| Crystal | Space group | Case | Functional | Remark | Result |
|---|---|---|---|---|---|
| Ir5Rh3 | Cmmm | neutral Ir vacancy (site 3 of 3), 32-atom cell | DFT-r2SCAN | - | density of states within about 0.4 eV of the Fermi level 1.046 states/eV per atom |
| Co7Ga | Fm-3m | - | DFT (LDA) | - | density of states within about 0.4 eV of the Fermi level 1.561 states/eV per atom; spin polarisation near the Fermi level -49.15 %; largest spin moment on one atom 1.420 μB |
| Hf4CuGaC2 | P-6m2 | nickel replacing copper (NiCu), 1 in 4 | r²SCAN+rVV10 | - | density of states within about 0.4 eV of the Fermi level 0.423 states/eV per atom |
| Mg2WMoO6 | R3 | Sb substituting for Mg (site 1 of 2), 1 in 8 | optB88-vdW+U | - | density of states within about 0.4 eV of the Fermi level 0.284 states/eV per atom; spin polarisation near the Fermi level -71.43 %; net spin moment of the cell 6.943 μB; largest spin moment on one atom 2.515 μB |
| BaPt4Si4 | I4/m | lanthanum replacing barium (LaBa), 1 in 4 | r²SCAN+SOC | - | density of states within about 0.4 eV of the Fermi level 0.299 states/eV per atom |
| Mg13Ag2 | P-1 | indium replacing silver (InAg), 1 in 6 | OFR2 | - | density of states within about 0.4 eV of the Fermi level 0.360 states/eV per atom |
| Cu2ZnSnO4 | Pmm2 | indium replacing copper (InCu) (site 1 of 2), 1 in 8 | TASK | doubtful: the cells may differ in a second way, such as a distortion that only some of them made, so their differences needn't come from the stated change | density of states within about 0.4 eV of the Fermi level 0.167 states/eV per atom |
| Sc4ZnN3 | P63/mmc | - | optB88-vdW | - | density of states within about 0.4 eV of the Fermi level 0.422 states/eV per atom |
| Pt2CuAl | P4/mmm | manganese replacing copper (MnCu), 12.5% Mn | DFT-r2SCAN | - | density of states within about 0.4 eV of the Fermi level 0.225 states/eV per atom; spin polarisation near the Fermi level -10.28 %; net spin moment of the cell 4.161 μB; largest spin moment on one atom 4.007 μB |
| Ti3VWC5 | R3m | phosphorus replacing carbon (P_C) (site 4 of 5), 1 in 20 | DFT-HSE06 | - | density of states within about 0.4 eV of the Fermi level 0.187 states/eV per atom |
| NbVP8 | C2 | - | DFT-r2SCAN | - | density of states within about 0.4 eV of the Fermi level 0.425 states/eV per atom; energy of mixing from VP4 and NbP4 in the C2/c structure 15.87 meV/atom |
| TiSi2 | P3212 | Zn substituting for Ti, 1 in 9 | r²SCAN+SOC | doubtful: the average over energy may be far from the value at the Fermi level itself, and can even change the other way | density of states within about 0.4 eV of the Fermi level 0.362 states/eV per atom |